Computed values

| Compound | System | Functional | Remark | Mo 3d5/2 core-level binding energy (CLBE, Fermi-level reference, aligned to one measured peak) [eV] | Mo 3d5/2 chemical shift referenced to the substrate's own Mo 3d5/2 line [eV] |
|---|---|---|---|---|---|
| bare Mo(110) | surface Mo atom (bonded to 10 Mo, and to F of the adsorbate; level with the adsorbate-free surface's top heavy atom; one of 4 alike) beside intact adsorbed MoF6, coverage 0.89 per nm² | PBEsol ΔSCF on r2SCAN+rVV10 geometries | its lab check passed, but had no case like this; at best metastable, as a reacted form is lower | 227.81 | -0.08 |